Calculated properties

With DFT (r2SCAN), we obtain for a Ga atom (bonded to 5 O at 1.86 to 2.12 Å) in InGaZnO4 with an amorphous structure (pristine structure from quench run 8) (remark: such values missed their lab check; a learned potential made the glass) a quadrupole coupling C_Q of ⁷¹Ga of -18.8 MHz and a field-gradient asymmetry η of 0.50.